r2SCAN predicts that the (10-10) surface plane of NaNd₃GeS₇ (P6₃, No. 173) (terminated by half a plane of Na over S, from the bulk band edges) (remark: 4f levels left out) has an ionization potential of 4.26 eV.
HSE06 predicts that the (100) surface plane of AgMgVO₄ (Pnma, No. 62) (terminated by O over V, Ag and 3 O, from the bulk band edges) has an ionization potential of 8.53 eV.
r2SCAN+rVV10 gives the (0001) surface plane of GaSiSe (R-3m, No. 166) (terminated by Se over Ga, from the bulk band edges) an ionization potential of 5.14 eV.
r2SCAN+rVV10 gives the (0001) surface plane of Bi₂SnTe₄ (R-3m, No. 166) (terminated by Te over Bi, from the bulk band edges) an ionization potential of 5.03 eV.
r2SCAN predicts that the (010) surface of Ni3Sn(PO4)4 (Pm) (ending in 2 O over Ni2P2O4, from the bulk band edges) has an ionization potential of 8.12 eV.
r2SCAN+rVV10 predicts that the (01-12) surface plane of MnPSe₃ (R-3, No. 148) (terminated by P over 2 Se, from the bulk band edges) has an ionization potential of 5.78 eV.
r2SCAN gives the (001) surface plane of La₅O₂NS₄ (C2/m, No. 12) (terminated by half a plane of S over LaS, from the bulk band edges) an ionization potential of 5.19 eV.
HSE06 gives the (012) surface of BiN2F3 (P21/m) (ending in Bi over NF, from the bulk band edges) an ionization potential of 8.08 eV.
r2SCAN predicts that the (100) surface plane of Ca₂PO₃N (Pnma, No. 62) (terminated by O over Ca, from the bulk band edges) has an ionization potential of 4.01 eV.
r2SCAN+U predicts that the (101) surface plane of Gd₂NiO₄ (I4/mmm, No. 139) (terminated by NiO over O, from the bulk band edges) has an ionization potential of 4.13 eV.
r2SCAN predicts that the (10-11) surface plane of Sr₄PdO₆ (R-3c, No. 167) (terminated by O over 2 Sr, from the bulk band edges) has an ionization potential of 3.37 eV.
HSE06 predicts that the (001) surface plane of K₂H₇P₃O₉ (P-1, No. 2) (terminated by KO₂ over K, from the bulk band edges) has an ionization potential of 8.15 eV.
HSE06 predicts that the (010) surface plane of RbZn₂(HPO₄)(PO₄) (P-1, No. 2) (terminated by O over ZnO, from the bulk band edges) has an ionization potential of 7.74 eV.
r2SCAN predicts that the (001) surface plane of YP₃O₉ (P2₁/m, No. 11) (terminated by YO over O and P, from the bulk band edges) has an ionization potential of 6.96 eV.
HSE06 predicts that the (110) surface plane of In₂AlN₃ (Cmc2₁, No. 36) (terminated by InAlN over N, from the bulk band edges) has an ionization potential of 6.08 eV.
r2SCAN predicts that the (100) surface plane of orthorhombic Ru₂Ge₃ (terminated by half a plane of Ge over Ge and 2 Ru, from the bulk band edges) has an ionization potential of 4.61 eV.